Calculated properties

Within r²SCAN, the point defect C(i) in Ta5N6 (P63/mcm) (most stable site, C takes a site of N and pushes that atom out, C next to 1 N, host N displaced off the lattice sites) (remark: the real crystal is probably full of vacancies, unlike this ideal one) is found to have a vibrational energy ħω of C in the fixed host (lowest of three modes) of 71 meV, a vibrational energy ħω of C in the fixed host (middle of three modes) of 83 meV and a vibrational energy ħω of C in the fixed host (highest of three modes) of 125 meV.
Within r²SCAN, C trapped at a vacancy of Ir in IrO2 (P42/mnm) (C next to 3 O) is found to have a vibrational energy ħω of C in the fixed host (lowest of three modes) of 81 meV, a vibrational energy ħω of C in the fixed host (middle of three modes) of 142 meV and a vibrational energy ħω of C in the fixed host (highest of three modes) of 144 meV.